{"compound": "amorphous Zr66Al22Ti12 oxide", "method": "r²SCAN", "remark": "a learned potential made the glass", "static dielectric constant": 20.1}